Simulation summary

Formula  Case  Theory  Remark  Result
O-deficient orthorhombic Pca2_1 Hf0.5Zr0.5O2 with uncompensated vacancies on 1.56% of the O sites  clamped to the polar phase's (001) plane at -2% biaxial strain, in its own lowest orientation, one quasi-random Hf16Zr16O63 cell  DFT (LDA)  not checked against measurements  pseudocubic short-axis length 4.897 Å; intermediate edge length of the pseudocubic cell 5.093 Å; longest pseudocubic lattice constant 5.211 Å
bare monoclinic HfO2(-111)  Mo atom (bonded to 2 O and 2 Cl, and to 2 O of the surface) of intact adsorbed MoO2Cl2, coverage 0.76 per nm²  r²SCAN+rVV10  -  length of the shortest molybdenum–oxygen bond 1.67 Å; longest Mo-O bond distance 1.77 Å; length of the shortest molybdenum–chlorine bond 2.49 Å; longest Mo-Cl bond distance 2.53 Å; d_min(Mo_ads–O_surf) 1.86 Å; largest Mo(adsorbate)–O(surface) bond distance 2.41 Å
gas-phase formation of IrHF5 and Al(CH3)2F from IrF6 and AlH(CH3)2 via ligand exchange  -  ωB97X-D3(BJ)  -  Ir–F bond distance (reacting bond, first reactant) 1.83 Å; MBO of the reacting Ir–F bond in reactant 1 0.96; Hirshfeld atomic charge on iridium in reactant 1 0.87 e; length of the aluminum–hydrogen bond that reacts in the second reactant 1.59 Å; MBO of the reacting Al–H bond in reactant 2 0.94; q(Al) (Hirshfeld, second reactant) 0.55 e
gaseous RhCl2(NH2)⁺  doublet, cation of: amidodichlororhodium  ωB97X-D3(BJ)  -  Rh Hirshfeld charge 0.63 e; Hirshfeld charge per Cl atom 0.05 e; net Hirshfeld charge on the amido (NH2) group 0.27 e; Hirshfeld ρ_s(Rh) 0.70; Hirshfeld spin density on each chlorine atom 0.21; net spin population on the amido moiety in the Hirshfeld scheme -0.11